First-principles data

We ran DFT (r2SCAN) on RbPtSi [Cmce, orthorhombic] and found that its ΔH_f is -0.57 eV per atom.